Calculations on Nb5CrGa2 [P-4m2] with RPBE (remark: doubtful: it includes the strain energy of another functional's geometry) yield a mixing energy relative to Cr3Ga and Nb3Ga in the Pm-3n structure of 29.41 meV atom⁻¹.